1. amorphous SiBCN containing 8 atomic percent hydrogen (modeled as Si₂₈B₂₄N₅₄C₈H₁₀), one CO2 molecule, most favorable site in one cell, center to nearest glass atom 2.78 Å before insertion, shortest contact after insertion 2.20 Å for O–H: r2SCAN+rVV10 (remark: not checked against measurements; the glass is a bond-switching model; for the intact gas, which may also react with the glass) E(host + dissolved gas) − E(host) − E(free gas) -0.56 eV, zero-point energy (ZPE) contribution to the energy of solution 0.03 eV
2. pristine (110) facet of Mo, ordered monolayer of the phosphonic acid C10H6F17O3P (R-PO(OH)2 → RPO3* + H2, R = 1H,1H,2H,2H-perfluorodecyl), 1-molecule cell, 3.58 molecules/nm²: rev-vdW-DF2 tail gauche bond count 1 per cell, average number of bonds to the surface 5 per molecule, mean d(O_mol–Mo_surf) 2.25 angstrom
3. hydroxylated α-Al₂O₃(0001) surface with 15.3 bridging OH groups per nm², surface O atom (bonded to 2 Al, and to Al of the adsorbate; accepting an H bond from O; 0.1 Å above the adsorbate-free surface's top heavy atom) beside the adsorbed product of the step O-SiMe3* + Al2Me6 → O-Al2Me5* + SiMe4 (earlier: SiMe3(NMe2) binds at O-H and loses NMe2 as HNMe2), θ = 0.73 nm⁻²: r2SCAN on r2SCAN+rVV10 geometries (remark: the product may have lower forms) ground-state Bader charge of O -1.65 e, Bader charge on O in the core-hole state, including the charge of the hole -0.94 e
4. ferroelectric orthorhombic hafnium oxide, substitutional N on the O site (N_O), charge +2, spin 1/2, on the O site with 3 Hf at a mean 2.10 Å, about C1 symmetry, nucleus: Hf with 6 O at 1.99 to 2.28 Å and 1 N at 2.10 Å, 2.1 Å from the atom with the most spin: PBEsol on HSE06 geometries (remark: the electron may be partly the host's own) net spin within the atom's Voronoi cell 0.004 electrons
5. W at an Ni site in a-Ni₆₀Nb₄₀, averaged over sites: PBEsol on r2SCAN geometries (remark: the same calculation in r2SCAN missed its lab check; a learned potential made the glass; only 1 site gave a value; sites were chosen for an easy hop of the host's atom) relative activation energy for vacancy hopping vs Ni (barrier difference less binding) -0.03 eV
6. low-density amorphous InGaZnO₄ (4.75 g/cm³), Ga atom (bonded to 4 O; 3.95 Å from the defect) at interstitial H (charge -1; as a hydroxyl; nearest metals Zn at 2.5 Å, Zn at 2.5 Å, Zn at 3.2 Å, Ga at 3.6 Å and In at 3.6 Å): r2SCAN (remark: not checked against measurements; a learned potential made the glass; metals trap two of the electrons, and in HSE06 such forms are almost never as stable as charge +1; without the cell's charged background, about 0.2 eV higher per unit of positive charge; with the core hole its sign may differ) initial-state ΔBE(Ga 1s) vs. the Ga mean in the defect-free film -0.04 eV, initial-state Ga 1s core-level shift (CLS) from the same atom's binding energy in the pristine structure 0.09 eV
7. *MoO₂(NH₂)Cl + *H → *MoO₂(NH₂) + *HCl over Mo/N-terminated β-phase Mo₂N(001): RPBE//rev-vdW-DF2 (remark: this method puts whole depositions too far uphill) energy change of the surface reaction, each species adsorbed on its own 2.24 eV
8. Rh [Fm-3m], interstitial F, most stable site, F next to 4 Rh: r2SCAN F vibrational energy ħω (lowest of three modes, frozen host lattice) 57 meV, F vibrational energy ħω (middle of three modes, frozen host lattice) 57 meV, energy of the highest of the three local vibrational modes of F in a frozen host lattice 57 meV
9. H-saturated Si(100)-2×1 (two H per dimer, one on each Si), band of the symmetric Si-Cl stretch of Cl bonded to Si (mixed with the motion of the slab's own bonds; Si-Si stretch of Si bonded to three Cl and Si; one mode per cell) at the reacting site after the step Si-H* + SiCl4 → Si-SiCl3* + HCl, cell covering 1.2 square nanometres: rev-vdW-DF2 (remark: the product may have lower forms) ⟨d⟩ of the stretching bonds 2.067 angstrom
10. Ru(EtCp)2 adsorbed on bare Cu(111), intact molecule, surface coverage 0.67 nm^-2: rev-vdW-DF2 (remark: the same calculation in r2SCAN+rVV10 missed its lab check) electronic adsorption energy ΔE_ads, exothermic negative -0.81 eV
11. one Al atom on free-standing nanoporous graphene with a H-terminated one-ring pore (6 C atoms removed, 6 rim atoms each bonded to one H): HSE06+rVV10 on r2SCAN+rVV10 geometries (remark: the same calculation in r2SCAN+rVV10 missed its lab check) Eb at the lowest-energy site, relative to the free atom (positive = bound) 1.30 eV, transition-state energy for penetration relative to the free atom 0.33 eV, energy change from an adatom on the pristine sheet to the most stable site -0.17 eV, relative energy of the pass-through transition state (zero: adatom on pristine sheet) 1.47 eV
12. CH₃F/θ-CuAl₂(001) (Al-terminated): RPBE//rev-vdW-DF2 (remark: the same calculation in rev-vdW-DF2 missed its lab check) adsorbate binding energy (negative = attractive) 0.09 eV, ΔEf (vs. CH₄(g), HF(g), H₂(g)) 1.30 eV
13. the reaction Ru(C6H6)(tmm)(g) + 8 O3(g) → Ru(s) + C6H6(g) + 4 CO2(g) + 3 H2(g) + 8 O2(g), tmm: trimethylenemethane: RPBE//rev-vdW-DF2 (remark: this method missed its lab check, putting depositions too far uphill) reaction energy without zero-point or thermal corrections -29.05 eV, Gibbs free energy of reaction at 200 °C and 1 bar partial pressure of each gas -33.93 eV, Gibbs free energy of reaction at 300 °C and 1 bar partial pressure of each gas -34.87 eV, Gibbs free energy of reaction at 400 °C and 1 bar partial pressure of each gas -35.80 eV
14. atomic F adsorbed on the clean ZrN(100) surface, θ = 0.73 nm⁻²: r2SCAN+rVV10 (remark: the program warned about an electronic state) Bader net charge on the adsorbed molecule or its fragments -0.76 e, ΔΦ 0.40 eV, magnitude of the net Hirshfeld spin moment on the adsorbate 0.00 μB
15. isolated neutral Co–Cs atom pair, lowest-energy electronic solution found, vs. two non-interacting atoms: scalar-relativistic ωB97M-V (remark: not checked against measurements) two-body interaction energy at 0.3 Å separation 9049.0 eV, two-body interaction energy at 0.35 Å separation 6085.0 eV, two-body interaction energy at 0.4 Å separation 4269.8 eV, two-body interaction energy at 0.45 Å separation 3036.6 eV, two-body interaction energy at 0.5 Å separation 2164.9 eV, two-body interaction energy at 0.6 Å separation 1173.0 eV
16. amorphous SiO₂ surface at a coverage of 4.1 OH per nm², Cl atom (bonded to Nb; Cl-Nb 2.26 Å) of intact adsorbed NbCl5, θ = 0.69 nm⁻²: HSE06 ΔSCF on r2SCAN+rVV10 geometries (remark: its lab check passed, but had no case like this; one small patch, and a learned potential made the glass; the surface is metastable, as it has a lower form) chlorine 2p3/2 ionisation energy referred to the adsorbate-free surface's vacuum level after calibration against a single measured line 205.12 eV
17. zinc blende Si₀.₅Ge₀.₅ [F4̄3m, No. 216], Mn interstitial (Mnᵢ), ordered compound, not a random alloy, M_tot(q = +2) = 5 μB, M_tot(q = +1) = 4 μB: DD-r2SCAN generalized coordinate change ΔQ, charge states +2/+1 1.33 amu^½ Å, maximum ionic displacement between the +2 and +1 charge states 0.09 angstrom
18. Si(001)-supported HfO₂/SiO₂ containing Al dopants, O atom (bonded to 2 Si at 1.60 to 1.66 Å with an angle of 165°; 1.3 Å into the amorphous SiO2 from the Si/SiO2 interface at the channel's lower face) in a stack: r2SCAN ΔSCF on HSE06 geometries (remark: atoms' shifts narrowly missed their lab check; one small model of the interface) O 1s CLS (ref. mean BE inside a-SiO₂ on the upper channel surface) 0.16 eV
19. aqueous-phase scission of the silicon–nitrogen bond in Si(OH)₃-NHCH₃ (a molecular model for SiCN) by the OH⁻ ion, associative pathway, 3 additional explicit waters, etchant concentration 1 mol/L: ωB97M-V/SMD//B3LYP-D4 (remark: this method missed its lab check; in ωB97M-V/SMD it lies below a neighboring minimum, so is no barrier from that side) relative Gibbs energy of the third transition state (hydrogen transfer, 25 °C, separated reactants = 0) -1.0 kJ mol⁻¹
20. trigonal tellurium, substitutional S impurity (S_Te), optimal growth conditions for doping, S at 0 eV and Te at 0 eV on a chemical-potential scale where the pure elements are 0: r2SCAN+rVV10 with HSE06 band edges (remark: an unsure finite-size correction; the defect may not keep this charge in a larger cell; not checked against measurements) formation energy in the -1 charge state with the Fermi level at the valence band maximum 1.18 eV
21. decomposition of adsorbed CCHCCHC to adsorbed CCHC and adsorbed CHC on the Ni(111) surface: rev-vdW-DF2 (remark: this method missed its lab check) forward activation barrier from the adsorbed reactant 1.47 eV
22. wz-AlN:Mg,Sn with 16.7% Mg and 16.7% Sn as percentages of all cation sites, stress-free, Al₃₂Mg₈Sn₈N₄₈ SQS supercell, one configuration: HSE06 static dielectric constant in the c-plane, strain-clamped 8.56, ε33^S (static) 10.08
23. a-In-Ga-Zn-O (In:Ga:Zn = 3:2:1) containing an O_i defect, averaged over sites: DD-PBE0 (remark: a learned potential made the glass; not checked against measurements, and a related check on crystals missed) transition level ε(0/2-) measured down from the CBM 1.17 eV, transition level ε(0/2-) measured from the VBM 2.10 eV
24. tetragonal (P42/nmc) ZrO2 with Ba on 3.12% of the cation sites and compensating vacancies on 1.56% of the O sites, clamped to the polar phase's (001) plane at -2% biaxial strain, in its own lowest orientation, one quasi-random Zr31BaO63 cell: LDA (remark: not checked against measurements) average high-frequency dielectric constant ε∞ 5.54
25. RuAl [Pm-3m], in tension along [110], other stresses relaxed: r2SCAN (remark: run without spin, though a magnetic state lies lower at the highest stress; past the first instability in r2SCAN) minimum acoustic wave modulus ρv_min² (17.5% strain in tension) 26.0 GPa, minimum acoustic wave modulus ρv_min² (20% strain in tension) 16.7 GPa, minimum acoustic wave modulus ρv_min² (22.5% strain in tension) 8.8 GPa
26. amorphous In-Ga oxide (In:Ga = 3:1), O atom (bonded to 1 In and 2 Ga at 1.83 to 2.22 Å), defect-free, quenched sample 1: r2SCAN with semicore states (remark: such values missed their lab check; a learned potential made the glass) ¹⁷O C_Q 6.27 MHz
27. gas-phase reaction TeMe(vinyl) → TeMe + vinyl: PBE0-D3(BJ) Te-C bond length to the leaving ligand in the reactant 2.083 angstrom, total WMBO to the leaving ligand 1.03, reciprocal of the compliance constant of the bond that breaks 247 N/m, Σq_Bader over the atoms of the leaving ligand, reactant state -0.32 e, electronic dissociation energy with fragments kept at their geometries in the reactant 310 kJ mol⁻¹
28. Ga-Zn-O in the amorphous phase (Ga:Zn at. ratio 5:1), Ga atom (bonded to 5 O at 1.85 to 2.05 Å), non-defective cell, melt-quench realization 1: HSE06 on r2SCAN geometries (remark: such values missed their lab check; a learned potential made the glass) ⁷¹Ga QCC (C_Q) -10.2 MHz
29. pristine aluminum (111) substrate, surface Al atom (bonded to 6 Al, and to Cl of the adsorbate; 0.3 Å above the adsorbate-free surface's top heavy atom) beside the adsorbed product of the step MoCl5 → MoCl4* + Cl*, θ = 0.91 nm⁻²: RPBE ΔSCF on r2SCAN+rVV10 geometries (remark: its lab check passed, but had no case like this; the product may have lower forms) Al 2p3/2 core-level binding energy (CLBE, Fermi-level reference, aligned to one measured peak) 73.01 eV, Al 2p3/2 chemical shift referenced to the substrate's own Al 2p3/2 line 0.37 eV
30. SiF₂ on the (110) surface of tungsten: detailed balance with unit sticking on rev-vdW-DF2 (remark: this method missed its lab check on binding energies) log10(k_des/s⁻¹) at 200 °C -8.8, log10(k_des/s⁻¹) at 300 °C -4.4, log10(k_des/s⁻¹) at 400 °C -1.3
31. amorphous multicomponent oxide with In, Ga and Zn cations in a mole ratio of 1:4:1, O atom (bonded to 1 In and 2 Ga; 3.67 Å from the defect) at interstitial H (charge -1; as a hydroxyl; nearest metals Ga at 2.4 Å, Zn at 2.6 Å, In at 2.8 Å, In at 2.9 Å and Ga at 3.2 Å): HSE06 on r2SCAN geometries (remark: such values missed their lab check; a learned potential made the glass; metals trap two of the electrons, and in HSE06 such forms are almost never as stable as charge +1) ¹⁷O C_Q 5.38 MHz
32. the reaction NH* → H* + N* on Si/Ti-terminated C54-TiSi2(131) (axes a < b < c): r2SCAN+rVV10//rev-vdW-DF2 (remark: the same calculation in rev-vdW-DF2 missed its lab check) forward activation barrier from the adsorbed reactant 1.74 eV